{"formula": "polar dissociation of gaseous GaCl2(NC4H8) under electron impact (negative ion: GaCl2⁻, positive ion: rearranged NC4H8⁺)", "case": "ligand: pyrrolidino", "xc": "CCSD(T)//ωB97X-D3(BJ)", "remark": "not checked against measurements", "thermochemical threshold at 0 K [eV]": 5.41}
{"formula": "thermal ALD of RuSi on Ru/Si-terminated CsCl-type RuSi(110) from Ru(Me-amd)2(CO)2, then Si3H8", "case": "doses: 10 Pa for 2 s then 100 Pa for 10 s, with 5 s purges, Me-amd: N,N'-dimethylacetamidinate", "xc": "a mean-field microkinetic model on optB88-vdW//rev-vdW-DF2 (worse than guessing on published processes)", "remark": "this model missed its lab check; growth from the precursor alone may be false; the model has no sink for the precursor's carbon, so any that stays limits growth; saturation is unsure, as dense layers rebuild the surface; unlimited, CVD-like growth from an endless supply of gas, off the film's composition, with solid Si3N4 favoured", "net GPC (Ru, 400 °C) [atoms/nm²]": 0.23, "net GPC (Si, 400 °C) [atoms/nm²]": 0.34}
{"formula": "amorphous multicomponent oxide with In, Ga and Zn cations in a mole ratio of 2:1:3", "case": "O atom (bonded to 2 In, 1 Ga and 1 Zn; 2.85 Å from the defect) at an O vacancy with two H 3.6 and 3.9 Å away (charge +2; as one H on metal and a hydroxyl; the missing O was bonded to 1 In and 3 Zn; the metals nearest to the vacant site are Zn at 1.7 Å, Zn at 2.2 Å, Zn at 2.2 Å, In at 2.5 Å and Zn at 3.0 Å)", "xc": "r2SCAN meta-GGA", "remark": "such values missed their lab check; a learned potential made the glass", "¹⁷O C_Q [MHz]": 1.38, "quadrupolar asymmetry": 0.86}
{"formula": "ZrSiO4 (zirconium silicate)", "sg": "I4_1/amd, No. 141", "case": "N(O)–V(O) complex, charge +2, spin 1/2, about Cs symmetry, nucleus: O with 1 Si at 1.63 Å and 2 Zr at 2.15 to 2.29 Å, 2.89 Å from the atom with the most spin, mean of 2 alike", "xc": "HSE06 hybrid DFT", "principal component of A(¹⁷O) with the smallest absolute value [MHz]": 0.34, "principal component of A(¹⁷O) with the second-largest magnitude [MHz]": 0.45, "¹⁷O A-tensor eigenvalue of largest magnitude [MHz]": -5.93, "core-polarisation term of the isotropic ¹⁷O HFCC [MHz]": 1.48}
{"formula": "bond-switching model of amorphous SiO2 at normal density", "case": "reaction Si-O + HCl → Si-Cl + H-O of one molecule with one Si-O bond, at one 1.63 Å bond picked for a low product, with the attacked Si bonded to 4 O, and the leaving O to 2 Si at an angle of 130° to the bond", "xc": "r2SCAN+rVV10", "remark": "this method missed its lab check on reaction energies; the glass is a bond-switching model", "net reaction energy E_rxn (reference: molecule in vacuum and empty glass matrix, negative values favorable) [eV]": -0.23}
{"formula": "polar o-HfO2 with 6.25% of the cations replaced by Ce", "case": "(001) film at +3% biaxial strain, one quasi-random Hf30Ce2O64 cell, uniform polarization reversal with the polar and spacer layers swapping roles", "xc": "r2SCAN meta-GGA", "remark": "not checked against measurements", "switching barrier Eb [meV per formula unit]": 2.1, "end-point energy difference of the switching path (final minus initial) at fixed dopant arrangement [meV per formula unit]": 0.0, "spontaneous polarization Ps (half the switched charge along c) [μC/cm²]": 34.8}
{"formula": "ordered Hf0.5Zr0.5O2", "sg": "Pc, No. 7", "case": "W(Hf), polar orthorhombic phase, Hf and Zr in alternate (001) planes, charge 0, spin 1, about C1 symmetry, nucleus: Hf with 7 O at 2.05 to 2.25 Å, 3.53 Å from the atom with the most spin", "xc": "HSE06 hybrid DFT", "remark": "hardly checked against measurements for such a metal; the isotropic part lacks core polarization", "Hf-177 isotropic HFCC [MHz]": 5.41, "axial part (A∥ − A_iso)/2 of the ¹⁷⁷Hf hyperfine tensor [MHz]": 0.34}
{"formula": "amorphous Ga-Zn-O with Ga:Zn = 2:1", "case": "O atom (bonded to 1 Ga and 2 Zn; 3.71 Å from the defect) at interstitial H (charge -1; as a hydroxyl; nearest metals Ga at 2.4 Å, Zn at 2.7 Å, Ga at 2.8 Å, Ga at 3.0 Å and Ga at 3.0 Å)", "xc": "r2SCAN meta-GGA", "remark": "such values missed their lab check; a learned potential made the glass; metals trap two of the electrons", "¹⁷O C_Q [MHz]": 3.84, "quadrupolar asymmetry": 0.75}
{"formula": "bare RuO2(110)", "case": "etch step NF3(g) → F (on 1 Ru) + NF2 (on 1 Ru) (NF3 breaking its N-F bond), 1.18 nm² cell", "xc": "rev-vdW-DF2//r2SCAN+rVV10", "remark": "not checked against measurements; its electronic state is in doubt; r2SCAN+rVV10's magnetism here may be an artefact", "E_ads of the reactant prior to reaction (more negative = stronger binding) [eV]": -0.70, "E(product) − E(separated reactants) [eV]": -2.59}
{"formula": "reaction Al(CH3)3* → Al(CH3)2* + CH3* on Al/Ni-terminated NiAl(110) precovered with 1.2 dmap per nm²", "case": "1.64 nm² cell, dmap: 1-dimethylamino-2-propoxide", "xc": "harmonic transition-state theory on r2SCAN+rVV10//rev-vdW-DF2", "remark": "the same calculation in rev-vdW-DF2 missed its lab check on clean surfaces' barriers; counts from the reactant's rearranged layer; the top may be too high, as its layer is in a higher form than the reactant's; the search may have missed a lower arrangement of the layer; may be too fast, as any rise to the separated fragments isn't counted", "log10 of the probability of reaction per impinging gas molecule at 300 °C, provided the layer does not block it": 0.0}
{"formula": "N on O's site near the interface of amorphous HfO2 on amorphous In3GaZn2O8", "case": "2.6 Å into the amorphous In3GaZn2O8 from interface 1, at a site bonded to 3 In + 1 Zn", "xc": "HSE06 hybrid DFT", "remark": "one site in one model; its depth differs with its charge; this method missed its lab check", "one third of the trace of the 14N hyperfine tensor A, atom with the most spin, charge state +4 [MHz]": 54.7}
{"formula": "iridium cluster (n = 6) on a bare monoclinic-phase WO3(001) substrate", "case": "lowest form found, unreacted with the surface", "xc": "rev-vdW-DF2", "remark": "the same calculation in r2SCAN+rVV10 missed its lab check", "formation energy per atom with respect to bulk metal [eV]": 2.25, "binding energy per atom relative to free atoms (positive = bound) [eV]": 5.45, "E_frag (4 + 2 atoms, fragments adsorbed) [eV]": 2.91, "E_frag (3 + 3 atoms, fragments adsorbed) [eV]": 4.21}
{"formula": "alpha-alumina", "case": "Mn(Al), charge -1, spin 5/2, about C3 symmetry, nucleus: Al with 6 O at 1.80 to 2.00 Å, 3.16 Å from the atom with the most spin, mean of 3 alike", "xc": "PBEsol on HSE06 geometries", "aluminum-27 nuclear quadrupole coupling eQV_zz/h [MHz]": -4.03, "net unpaired spin inside the atomic Voronoi polyhedron [electrons]": 0.004}
{"formula": "reaction SiH3N(CH3)2* → N(CH3)2* + SiH3* on Si-terminated IrSi(011) (axes b < a < c) precovered with 3.8 N(CH3)2 per nm²", "case": "1.57 nm² cell", "xc": "harmonic transition-state theory on r2SCAN+rVV10//rev-vdW-DF2", "remark": "the same calculation in rev-vdW-DF2 missed its lab check on clean surfaces' barriers; the layer rearranges into a higher form than its reference, and a lower one may exist; it may split as it lands; only an estimate, as no saddle converged; may be too fast, as any rise to the separated fragments isn't counted", "log10 kf(200 °C) in s⁻¹": 11.9, "log10 kf(300 °C) in s⁻¹": 12.0, "log10 kf(400 °C) in s⁻¹": 12.1}
{"formula": "w-aluminum nitride", "case": "Ge(Al)–Ge(Al) complex, charge 0, atom: Ge with 4 N at 1.81 to 1.89 Å, part of the defect", "xc": "r2SCAN ΔSCF", "remark": "such values missed their lab check", "ΔEB(Ge 2p) relative to Ge_Al (q = +1) [eV]": -0.79, "initial-state component of the Ge 2p XPS chemical shift, referenced to germanium substituting for aluminum in the +1 charge state [eV]": -0.72, "final-state screening term in ΔEB(Ge 2p) relative to Ge_Al(q = +1) [eV]": -0.07}
{"formula": "amorphous Ga2O3", "case": "O atom (bonded to 4 Ga at 1.85 to 2.16 Å), defect-free, quenched sample 6", "xc": "LAK on r2SCAN geometries", "remark": "such values missed their lab check; a learned potential made the glass", "¹⁷O C_Q [MHz]": 2.00}
{"formula": "wurtzite GaN", "sg": "P63mc", "case": "Fe on Ga's site next to a vacancy of N, in its lowest form at each charge", "xc": "r2SCAN meta-GGA", "remark": "its two charges lie on unlike sites or axes; not checked against measurements", "(+1/0) donor level above the valence band [eV]": 1.13, "pressure dependence of the (+1/0) level above EV, d(ET − EV)/dP [meV/GPa]": -16, "d(EC − ET)/dp, +1/0 level [meV/GPa]": 51}
{"formula": "cubic aluminum arsenide", "case": "C(As)–Te(As) complex, charge 0, Cs symmetry, local vibrational mode: the 5th highest of 13 found about its light atoms, mostly of atoms other than the defect's C, in a phonon gap", "xc": "r2SCAN meta-GGA", "remark": "its lab check passed, but had no case like this; further local modes may be missing", "harmonic wavenumber [1/cm]": 317}
{"formula": "pristine (111) facet of Pd", "case": "ordered monolayer of the carboxylic acid C11H5F17O2 (R-COOH → RCOO* + ½ H2, R = 1H,1H,2H,2H-perfluorodecyl), 3.81 molecules per nm², 1 per cell", "xc": "rev-vdW-DF2", "remark": "r2SCAN+rVV10's magnetism here may be an artefact", "n(gauche) for the tail bonds [per cell]": 0, "average number of bonds anchoring the adsorbate to the surface [per molecule]": 2, "average O(molecule)–Pd(surface) bond distance [Å]": 2.10}
{"formula": "bare Pt(111)", "case": "Ru atom (bonded to 4 O) of intact adsorbed RuO4, coverage 0.94 per nm²", "xc": "PBEsol ΔSCF on r2SCAN+rVV10 geometries", "remark": "not checked against measurements; less sure for a transition metal in a compound", "EB(Ru 3d5/2) + Φ(adsorbate-free surface) − EB(Ru 3d5/2 of Ru bonded to 4 O in gas-phase RuO4) [eV]": -6.40}
{"formula": "hydrogenated amorphous silicon carbide (SiC:H) with 42% H (modelled as Si40C44H60)", "case": "reaction Si-H + HBr → Si-Br + H2 of one molecule with one Si-H bond, at one 1.48 Å bond picked as typical, with the attacked Si bonded to 1 H, 1 C and 2 Si, and the leaving H to 1 Si", "xc": "r2SCAN on r2SCAN+rVV10 geometries", "remark": "barely checked against measurements; the glass is a bond-switching model; probably about 0.2 eV too low, to judge by coupled cluster on molecules; the highest of 2 saddles; includes a lasting rearrangement of the glass; a higher saddle may lie on the way", "ETS (vs. free gas + empty glass) [eV]": 2.13}
{"formula": "W (tungsten)", "sg": "Im-3m, No. 229", "case": "Mn impurity on the (110) surface, unreconstructed, with the step along [1-11], on the vicinal (5 4 -1) surface with terraces 11.6 Å wide, one Mn per 8.2 Å of step, with Mn as an adatom on the terrace", "xc": "DFT (PBEsol)", "remark": "converged only to about 0.04 eV", "work function change relative to the clean surface [eV]": -0.39}
{"formula": "reaction Ti(N(CH3)2)3Cp(g) + 2 SiHCl3(g) → TiSi(s) + SiCl4(g) + 4 C2H4(g) + 3 HCN(g) + 2 H2(g) + 2 HCl(g)", "xc": "RPBE//rev-vdW-DF2", "remark": "this method missed its lab check, putting depositions too far uphill", "electronic reaction energy ΔEr [eV]": 7.52, "reaction free energy at 200 °C with each gas at 1 bar [eV]": 0.26, "reaction free energy at 300 °C with each gas at 1 bar [eV]": -1.06, "reaction free energy at 400 °C with each gas at 1 bar [eV]": -2.37}
{"formula": "Si dangling bond with three N back-bonds and added NH2 near the Si3N4 interface on the polar faces of GaN", "case": "1.0 Å into the amorphous Si3N4 from interface 2, the N face, (000-1), of GaN against Si3N4", "xc": "r2SCAN meta-GGA", "remark": "one site in one model; one charge is only metastable; the glass itself may hold the carrier; a lower structure may be missing; the carrier is trapped on other atoms nearby; the same calculation in HSE06 missed its lab check", "E(+1/0) − EV, with EV of GaN [eV]": 0.34}
{"formula": "the reaction AlH3(N(CH3)3)* → AlH3* + N(CH3)3* on Al/Ir-terminated IrAl(110) precovered with 3.9 Al per nm²", "case": "1.02 nm² cell", "xc": "optB88-vdW//rev-vdW-DF2", "remark": "the same calculation in rev-vdW-DF2 missed its lab check on clean surfaces' barriers; the barrier may be far too high, as the path may not begin at the reactant's lowest pose; only an estimate, as no saddle converged", "apparent activation barrier, referenced to the gas-phase reactant [eV]": -1.14, "difference in gas-referenced transition-state energy between the covered and clean surfaces (covered − clean) [eV]": 1.47}
{"formula": "a 4-atom Fe cluster on Ag(111)", "case": "lowest form found, unreacted with the surface", "xc": "r2SCAN+rVV10", "remark": "this method missed its lab check", "energy gain per atom on clustering of isolated adatoms (positive if clustering is favorable) [eV]": 0.76, "energy to remove one atom from the cluster as an isolated adatom [eV]": 1.12, "formation energy per atom with respect to bulk metal [eV]": 1.70, "binding energy per atom relative to free atoms (positive = bound) [eV]": 3.19, "E_frag (2 + 2 atoms, fragments adsorbed) [eV]": 2.16}
{"formula": "the reaction Si3H8* → SiH3SiH2SiH2* + H* on Si-terminated NbSi2(10-12) precovered with 7.8 CH3O per nm²", "case": "1.53 nm² cell", "xc": "harmonic transition-state theory on rev-vdW-DF2", "remark": "this method missed its lab check on clean surfaces' barriers; the surface itself rearranges; an adsorbed state may be short-lived; it may split as it lands; the barrier may be too high, as the path starts above the reactants' lowest state; the layer rearranges into a higher form than its reference, and a lower one may exist", "log10 kf(200 °C) in s⁻¹": -8.8, "log10 kf(300 °C) in s⁻¹": -5.4, "log10 kf(400 °C) in s⁻¹": -3.0}
{"formula": "Mg substituted for one Si atom in the top plane of the Si-terminated C49-TiSi2(021) surface", "case": "axes a < c < b", "xc": "r2SCAN+rVV10 on rescaled rev-vdW-DF2 geometries", "remark": "the same calculation in rev-vdW-DF2 missed its lab check on pure metals; the real surface would probably be partly covered by its own adatoms; metastable, as the impurity lies lower away from the site", "substitution energy of Mg for Si relative to bulk Mg and bulk Si [eV]": 0.09, "impurity segregation energy, E(this site) − E(same site type 5.4 Å deep) [eV]": -1.17}
{"formula": "near-interface oxygen vacancy in a-La2O3/a-SiO2", "case": "1.2 Å into the amorphous SiO2 from interface 1, total charge 0, reaction: Si-Si + a free H atom → Si• + H-Si, or a bridge of H", "xc": "r2SCAN+rVV10 + transition-state theory with a kT/h prefactor", "remark": "one path at one site in one model; may include a change elsewhere in the stack; not checked against measurements", "common logarithm of the zero-point-corrected back-reaction rate in s⁻¹ at 125 °C": -0.4, "common logarithm of the zero-point-corrected back-reaction rate in s⁻¹ at 400 °C": 5.3}
{"formula": "vapor-phase conversion of Ti(C2H5)Cl3 and Zn(C2H5)2 into Ti(C2H5)2Cl2 and Zn(C2H5)Cl by exchange of ligands", "xc": "ωB97X-D3(BJ)", "d(Ti-Cl) for the reacting bond of reactant 1 [Å]": 2.18, "Ti–Cl Mayer bond order in the first reactant (reacting bond)": 1.15, "Hirshfeld partial charge on the Ti atom of the first reactant [e]": 0.44, "bond distance d(Zn–C) (reactant 2, reacting bond) [Å]": 1.96, "Mayer bond order of the second reactant's reacting zinc–carbon bond": 0.97, "Hirshfeld (stockholder) charge of zinc in the second reactant [e]": 0.48}
{"formula": "short-circuited Al(111)/wurtzite Al0.67Sc0.33N(0001)/Al(111) capacitor", "case": "8 cation planes thick, ordered alloy with zigzag chains of the rarer cation, fcc Al strained to fit the film, abrupt single-domain model, polarized from bottom to top, with one N moved from the film's outermost layer into the electrode at the bottom interface, one per 55 Å², neutral cell, planes counted from the interface that the polarization points away from", "xc": "r2SCAN+rVV10", "remark": "not checked against measurements; an electrode reconstructed", "polar cation–anion offset (out of plane, cation plane no. 1) [Å]": 0.46, "polar cation–anion offset (out of plane, cation plane no. 2) [Å]": 0.51, "polar cation–anion offset (out of plane, cation plane no. 3) [Å]": 0.52, "polar cation–anion offset (out of plane, cation plane no. 4) [Å]": 0.51, "polar cation–anion offset (out of plane, cation plane no. 5) [Å]": 0.51, "polar cation–anion offset (out of plane, cation plane no. 6) [Å]": 0.51}
{"formula": "a-MgAl2O4", "case": "one N2 molecule, at one cell's lowest site, centred 1.59 Å from the nearest atom of the undisturbed glass, closest contact N to Mg 2.27 Å, at rest", "xc": "r2SCAN+rVV10", "remark": "a learned potential made the glass; bonds of the glass change", "highest harmonic frequency of the guest (host atoms fixed) [1/cm]": 2420, "harmonic vibrational frequency of the guest's 2nd highest mode with the glass atoms frozen [1/cm]": 330, "3rd largest harmonic wavenumber of the guest species with the host immobilized [1/cm]": 250, "4th highest harmonic frequency of the guest (host atoms fixed) [1/cm]": 220, "5th highest harmonic frequency of the guest (host atoms fixed) [1/cm]": 220, "6th highest harmonic frequency of the guest (host atoms fixed) [1/cm]": 160}